DFT results

Within GGA-PBEsol, a tetragonal AlPd2(110) slab in I4/mmm (d_slab = 14.5 Å) is found to have an electron work function of 4.8 eV.

Within HSE, a monoclinic BiCl6CuTl(100) slab in C2 (d_slab = 10.4 Å) is found to have an average nearest-neighbour interatomic distance of 2.474 angstrom, a separation of the film's two opposite outermost atomic planes of 9.709 angstrom and a closest atom–atom distance of 2.220 angstrom.

a tetragonal BiGa2Sn2(100) slab in P4/mbm (d_slab = 8.5 Å) was studied in GGA-PBEsol (remark: doubtful), where its D(E) averaged from about 0.2 eV below to about 0.2 eV above EF equals 0.417 states/eV per atom.

a cubic AlFeRuTi(110) slab in F-43m (d_slab = 4.2 Å) was studied in LDA, where its electron work function equals 4.4 eV.

a D03 Fe3Ge(110) slab (d_slab = 4.0 Å) was studied in MGGAC, where its magnetization M equals 2.2 μ_B/atom.

Within vdW-DF3-opt1, rhombohedral Ag2I6Tc in R-3 (remark: doubtful: it includes the strain energy of another functional's geometry) is found to have a ΔHf of -0.4 eV atom⁻¹.

A Cl_S center (site 1 of 4) in monoclinic Cr5CsS8 in C2/m (6.25% Cl-doped) was studied in r²SCAN (remark: not the ground state), where its total spin magnetic moment of the cell equals 31 Bohr magnetons and its largest atomic spin magnetic moment equals 3.085 Bohr magnetons.

a tetragonal ordered Sr0.5Ca0.5Te2(100) slab in P4/nbm (d_slab = 3.4 Å) was studied in HSE, where its ionization potential (IP) equals 5.1 eV.

trigonal In3SbTe2 in P-3m1 was studied in PET-OMat-S (machine-learned potential), where its cell volume per atom equals 30 Å^3/atom.

a hexagonal ordered Ta0.5Nb0.5N(10-10) slab in P-62m (d_slab = 10.3 Å) was studied in GGA-PBEsol, where its E_surf equals 3.3 J/m^2.

tetragonal CuFe2Ti3 in P4/mmm was studied in EAM (force field), where its cell volume per atom equals 14 Å^3/atom.

Within PET-MAD-S 1.6 (machine-learned potential), hexagonal PtSiZr in P63mc is found to have a frequency of the lowest Γ-point optical mode (negative values denote imaginary frequencies) of 100.7 cm-1.

a monoclinic Ca2InPt2(010) slab in C2/c (d_slab = 8.5 Å) was studied in HSE, where its electron work function equals 3.3 eV.

A Pd_Ti (q = 0) center in cubic Ni4PdTi in F-43m (24 atoms per supercell, pure elements as reference) was studied in GGA-PBEsol, where its defect formation energy equals 2.4 eV.

A neutral Te-on-Br antisite in SbTeBr in C2/m (36-atom cell, from the pure elements) was studied in rVV10, where its defect formation energy equals 1.5 eV.

A H_O center (next to 2 Zr) in K2NiF4-type Ba2O4Zr (substituted fraction x = 1/20) was studied in LDA (remark: doubtful: it includes the strain energy of another functional's geometry), where its substitution energy equals 5.8 eV.